DFT results

1. Ge2SeTe in Cm, (010) surface, 4.0 Å film: PBEsol valence band maximum below the vacuum level 4.6 eV
2. BiSb₃S₃Te₃ in #6, two-dimensional (2D) nanosheet, layer count 1: mTASK (remark: doubtful) valence band maximum below the vacuum level 5.2 eV
3. RaCd₂P₂(112̄0) in #164, slab thickness = 8.8 Å: N12-SX valence band maximum below the vacuum level 3.9 eV
4. NaGaAs in C2/m, (001) surface, 14.2 Å film: vdW-DF-C09 valence band maximum below the vacuum level 2.7 eV
5. Ca₃STe₂(101̄0) in #194, slab thickness = 3.7 Å: LDA valence band maximum below the vacuum level 3.9 eV
6. Ge₂Si₅(001) in #12, d_slab = 17.6 Å, hydrogen termination: PBEsol valence band maximum below the vacuum level 4.4 eV
7. Cs₄HgP₂(112̄0) in #166, slab thickness = 12.2 Å: PBEsol valence band maximum below the vacuum level 2.2 eV
8. LiMgH₃(112̄0) in #148, slab thickness = 9.9 Å: rMGGAC valence band maximum below the vacuum level 5.6 eV